LiCaAg₂SnBi (#115)
functional: r2SCAN
principal plasma energy ratio ħω_p,mid/ħω_p,max: 1
solar absorptance αs (flat surface): 47 %
visible light transmission (VLT) at 10 nm film thickness: 62 %
Q_LSP (−ε′/ε″) at 633 nm: 0.27
reflectivity at 633 nm: 37 %
reflectivity difference ΔR between polarisations at λ = 633 nm: 6 points

KGa(PO4)F (Pna21)
functional: r2SCAN
computed band gap: 5.26 eV

Mg₂TaN₃ (#36)
functional: TASK
computed energy difference ΔEg between the smallest direct and fundamental band gaps in TASK: 0.15 eV

Na₂Sr₂N(011̄3) slab (#164)
functional: r2SCAN
surface energy σ: 0.34 J/m2

Sc3In2Te6 (C2/m)
functional: r²SCAN+rVV10
formation energy per atom: -1.06 eV/atom

SrPa₂O₆ (#164)
functional: HSE06
volume per atom: 13.9 Å^3/atom

Na₆Ti₇O₁₄ (#148)
functional: r2SCAN
formation energy per atom: -2.80 eV/atom

Ca₄LaIr (#87), wavelength: 633, thickness: 10
functional: PBEsol
b*: 11
chroma: 11
solar absorptance αs (flat surface): 40 %
visible light transmission (VLT) at 10 nm film thickness: 42 %
width of the photon-energy range with indefinite permittivity: 0.00 eV
reflectivity difference ΔR between polarisations at λ = 633 nm: 9 points

trimagnesium dinitride (#206)
functional: Meep, on r²SCAN with the gap of HSE06
polarization contrast ratio of the wire grid at a wavelength of 193 nm: 35.8 dB
wire-grid pass-axis transmission (193 nm): 27 %

CaHgO2 (R-3m)
functional: r²SCAN, Reuss's bound at 300 K
r2SCAN Reuss-averaged bulk modulus at 300 K: 65.6 GPa

TlAlSe2 (I4/mcm), carriers: both
functional: HSE06
effective mass m* of electrons along the axis of smallest mass from the HSE06 hybrid functional: 0.17 m_e
HSE06 electron effective mass along the heaviest direction: 0.43 m_e
n-type DOS effective mass md* at the HSE06 level: 0.30 m_e
assured electron density-of-states effective mass (HSE06): 0.30 m_e
HSE06 Fermi surface complexity factor for electrons: 1.1
assured electron Fermi-surface complexity factor Nv*K* at the HSE06 level: 1.1

Ti3Al2O (P4132), spin-orbit: if heavy
functional: r2SCAN
r2SCAN resistivity of a square wire of width 8 nm at 300 K, including any spin-orbit correction: 156.1 μΩ cm